First-principles data

Q: What does r2SCAN+D3(BJ) give for K2LiAs (potassium lithium arsenide) (space group R3m, no. 160) (remark: doubtful: it relaxed to a cell whose proportions differ from the given one's by over 8%)?
A: The calculated minimum direct energy gap is 1.086 eV.